formula  space group  system  method  remark  formation energy E_f [eV]
NaHSe  #40  neutral selenium-site vacancy (V_Se), 24-atom supercell, elemental reference states  r²SCAN+D3(BJ)  doubtful: it includes the strain energy of another functional's geometry  2.31
ordered GaP0.2Sb0.8  #82  neutral antimony-on-phosphorus antisite (Sb_P), 40-atom supercell, elemental reference states  PET-OMat-S (machine-learned potential)  -  0.54
MnHf3N  #63  neutral nitrogen-site vacancy (V_N), 30-atom supercell, elemental reference states  DFT (r2SCAN)  doubtful  3.89
Ga6Ni4Ba  #187  neutral interstitial hydrogen (H_i), 33-atom supercell, elemental reference states  TM  doubtful: it includes the strain energy of another functional's geometry  0.04
Ag3Na2KP2  #166  neutral potassium-site vacancy (V_K), 32-atom supercell, elemental reference states  r²SCAN+D3(BJ)  doubtful: it includes the strain energy of another functional's geometry  2.26
Sc4GeSe3  #139  neutral native scandium interstitial (Sc_i), 32-atom supercell, elemental reference states  DFT (r2SCAN)  -  4.64
SnN2  Pa-3  neutral H interstitial, 24-atom cell, Sn-rich  DFT-PBEsol  -  2.34
SnIn2Mg3O8  #8  neutral interstitial lithium (Li_i), 28-atom supercell, elemental reference states  hybrid DFT (HSE06)  doubtful: it includes the strain energy of another functional's geometry  0.30
HfPdNiAl  P-3m1  neutral Al interstitial, 32-atom cell, from the pure elements  r²SCAN+SOC  doubtful: it includes the strain energy of another functional's geometry  0.19
Pb7Se6Te  R-3m  neutral Se vacancy (site 2 of 3), 42-atom cell, from the pure elements  r²SCAN+rVV10  doubtful: it includes the strain energy of another functional's geometry  2.72
Ti10CuSb5  C2  neutral O interstitial, 32-atom cell, from the pure elements  DFT-PBEsol  -  -4.19
ZrNi8Zn3  P3m1  neutral Zr-on-Ni antisite (site 2 of 4), 36-atom cell, from the pure elements  DFT (LDA)  doubtful: it includes the strain energy of another functional's geometry  -1.07
In2BaSb  #99  neutral indium-site vacancy (V_In), 32-atom supercell, elemental reference states  BEEF-vdW  doubtful: it includes the strain energy of another functional's geometry  0.34
Cu4NiPt3  #38  neutral platinum-site vacancy (V_Pt) (next to 5 Cu, 1 Ni and 6 Pt), 32-atom supercell, elemental reference states  r²SCAN+rVV10  doubtful: it includes the strain energy of another functional's geometry  1.58
CuIr2Sc3  #123  neutral iridium-on-scandium antisite (Ir_Sc) (14-fold site), 24-atom supercell, elemental reference states  DFT-PBEsol  -  1.65
Nb2PtSi2  P4/mbm  neutral Si-on-Pt antisite, 30-atom cell, from the pure elements  DFT (r2SCAN)  -  2.31
Zn4Mg4S7Se  #6  neutral zinc-site vacancy (V_Zn) (site 3 of 4), 32-atom supercell, elemental reference states  r²SCAN+D4  -  4.65
Sn2Ga3PtCa3  #157  neutral tin-on-gallium antisite (Sn_Ga), 27-atom supercell, elemental reference states  DFT-PBEsol  -  -0.10
Ta2Si  #62  neutral tantalum-site vacancy (V_Ta) (9-fold site), 24-atom supercell, Si-rich conditions  PET-MAD-S 1.6 (machine-learned potential)  -  2.80
AlRbCs2Cl6  #225  neutral native chlorine interstitial (Cl_i), 30-atom supercell, elemental reference states  hybrid DFT (HSE06)  -  1.08
CsRb2Ag3Bi2  R-3m  neutral Rb vacancy, 32-atom cell, from the pure elements  PET-OMat-S (machine-learned potential)  -  1.04
Nb3TiZr2N6  #156  neutral nitrogen-site vacancy (V_N) (site 5 of 6), 48-atom supercell, elemental reference states  SevenNet-0 (machine-learned potential)  -  1.81
ZrSc4O  #2  neutral interstitial helium (He_i), 36-atom supercell, elemental reference states  hybrid DFT (HSE06)  doubtful: it includes the strain energy of another functional's geometry  2.09
Pd2SbTe3  #147  neutral palladium-on-antimony antisite (Pd_Sb), 36-atom supercell, elemental reference states  DFT (r2SCAN)  -  0.38
SnPdSe3  #12  neutral palladium-site vacancy (V_Pd), 30-atom supercell, elemental reference states  rVV10  -  1.91
Ga3AlSb4  C2221  neutral Ga-on-Sb antisite (next to 2 Al and 2 Ga), 32-atom cell, from the pure elements  SevenNet-0 (machine-learned potential)  -  0.87
In2Ni6N  #225  neutral indium-site vacancy (V_In), 36-atom supercell, elemental reference states  mBEEF  doubtful: it includes the strain energy of another functional's geometry  2.17
Co3Fe2Ge  #164  neutral germanium-site vacancy (V_Ge), 36-atom supercell, elemental reference states  DFT (r2SCAN)  -  2.58
AlPtMo5Ti  #25  neutral titanium-on-aluminum antisite (Ti_Al), 32-atom supercell, elemental reference states  SevenNet-l3i5 (machine-learned potential)  -  0.35
TaAu4  C2/m  neutral Au-on-Ta antisite, 30-atom cell, Au-rich  hybrid DFT (HSE06)  doubtful: it includes the strain energy of another functional's geometry  -0.50
Cd2Rb2OSe2  #12  neutral rubidium-site vacancy (V_Rb), 28-atom supercell, elemental reference states  DFT (r2SCAN)  -  3.65
Bi4Sb2SeTe8  P3m1  neutral Bi vacancy (site 2 of 4), 45-atom cell, from the pure elements  vdW-DF-cx  doubtful: it includes the strain energy of another functional's geometry  2.52